Simulation summary

We ran r²SCAN on interstitial O near the interface of HfO2 on Si(001) (0.7 Å into the Si from interface 1, the upper (001) face of Si against HfO2, bonded to 2 Hf + 1 Si at charge 0, bonded to 3 Hf at charge -2) (remark: one site in one model; shallow levels aren't counted; the defect moves or rebonds away from this site) and found that its single stable charge state over the full range of EF in the Si gap is 0.00 e.
When interstitial Cu near the interface of HfO2/SiO2 on Si(001) (model 2) (2.4 Å into the amorphous SiO2 from interface 3, the second interface of SiO2 with HfO2, bonded to 2 O at charge +1) is calculated with r²SCAN (remark: one site in one model; shallow levels aren't counted), the single stable charge state over the full range of EF in the Si gap is 1 e.
We ran r²SCAN on an interstitial O atom near the interface of a SiO2 layer on Si(110) (0.9 Å into the amorphous SiO2 from interface 2, bonded to 2 Si at charge 0) (remark: one site in one model; shallow levels aren't counted; the defect moves or rebonds away from this site) and found that its single stable charge state over the full range of EF in the Si gap is 0.00 e.
We ran HISS on a Si vacancy containing 4 H atoms close to the interface between Si4O5N2 and the underlying Si(001) (located in Si, interface 1 at a distance of 3.4 Å) (remark: one site in one model; shallow levels aren't counted) and found that its single stable charge state over the full range of EF in the Si gap is 0.00 e.
We ran TASK on O interstitial near the interfaces of Hf0.5Zr0.5O2 on SiO2 on Si(001) (0.1 Å into the amorphous Hf0.5Zr0.5O2 from interface 2, the first interface of SiO2 with Hf0.5Zr0.5O2, bonded to 1 Si + 2 Zr at charge 0, bonded to 1 Si + 2 Zr at charge -2) (remark: one site in one model; shallow levels aren't counted; the defect moves or rebonds away from this site; its depth differs with its charge) and found that its single stable charge state over the full range of EF in the Si gap is -2 e.
When an O vacancy near the interfaces of Al2O3 over SiO2 on Si(001) (2.2 Å deep in a-SiO2 beyond interface no. 3 (second interface of SiO2 with Al2O3), 1 Al and 1 Si around the site) is calculated with TASK (remark: one site in one model; shallow levels aren't counted), the single stable charge state over the full range of EF in the Si gap is 0.00 e.
When an N dangling bond (backed by two Si) with O in place of the N near the interface of Si2N2O on Si(001) (4.6 Å into the amorphous Si2N2O from interface 1) is calculated with HISS (remark: one site in one model; shallow levels aren't counted), the single stable charge state over the full range of EF in the Si gap is 0.00 e.
When an O vacancy near the interfaces of ZrO2 over SiO2 on Si(001) (4.7 Å inside the amorphous ZrO2 layer from interface 3 (second SiO2/ZrO2 boundary), 3 Zr neighbours bonded) is calculated with TASK (remark: one site in one model; shallow levels aren't counted; the defect moves or rebonds away from this site; a lower structure may be missing), the single stable charge state over the full range of EF in the Si gap is 2 e.
We ran r²SCAN on an interstitial O atom near the interface of an Al2O3 layer on Si(001) (0.7 Å into the Si from interface 2, the lower (001) face of Si against Al2O3, bonded to 2 Si at charge 0) (remark: one site in one model; shallow levels aren't counted) and found that its single stable charge state over the full range of EF in the Si gap is 0.00 e.